Calculations on Cu1 Rh2 Sc1 (#123) with BEEF-vdW yield an incompressibility of 149 GPa.
With PBEsol, we obtain for CaAuRuSi2 (I-4m2) an elastic stiffness c33 of 217.1 GPa, an elastic stiffness c44 of 72.26 GPa, a Hill-averaged Poisson ratio of 0.277, a polycrystalline longitudinal sound velocity of 5.358 km/s, a polycrystalline transverse sound velocity of 2.977 km/s and a Debye temperature ΘD from the average sound velocity of 383.7 K.
With SevenNet-0 (machine-learned potential), we obtain for Cu1 Ga1 Nb4 (#97) a lowest optical phonon frequency at Γ (imaginary shown as negative) of 74.06 cm-1.
Calculations on Al1 W1 (#187) with SG4 yield a DOS near EF (about ±0.2 eV) of 0.605 states/eV per atom and a Fermi velocity averaged over the Fermi surface of 6.357 10⁵ m/s.
With GFN1-xTB (tight binding), we obtain for Ag1 Cu7 (#123) a V/N of 14.6 Å^3/atom.
With r2SCAN, we obtain for Ag1 Mo1 Ni2 (#25) a DOS near EF (about ±0.2 eV) of 1.041 states/eV per atom, a Fermi velocity averaged over the Fermi surface of 2.617 10⁵ m/s, an intraband plasma frequency ωp (isotropic average) of 4.449 eV and an orientation-averaged ρλ product of 8.483 10⁻¹⁶ Ω m².
Calculations on Hf2 In3 Mg6 Zr1 (#12) (external pressure of 8 GPa) with HSE06 yield a V/N of 19.3 Å^3/atom.
Calculations on Ga3Al2P2Sb3 (R3m) (+4.5% shear strain between [11-20] and [1-100]) with PET-OMat-S (machine-learned potential) (remark: without LO-TO splitting) yield a top zone-centre optical mode of 405 cm-1.
Calculations on ZnGa3Si4 (Imm2) with HSE06 (remark: doubtful: it includes the strain energy of another functional's geometry) yield a ΔHf of 0.39 eV atom⁻¹.
Calculations on Br4 Cs1 I2 In2 Y1 (#1) with PBEsol yield a ΔHf of -1.40 eV atom⁻¹.
Calculations on Ga1 In2 La3 (#164) (ε_[11-20] = +0.75%, uniaxial) with r2SCAN+D3(BJ) yield a DOS near EF (about ±0.2 eV) of 0.484 states/eV per atom, an elastic strain energy of 0.301 meV atom⁻¹ and a uniaxial stress σ (positive in tension) of 0.454 GPa.
Calculations on Ba2 Sb1 (#139) with rVV10 (remark: doubtful) yield a DOS near EF (about ±0.4 eV) of 0.698 states/eV per atom.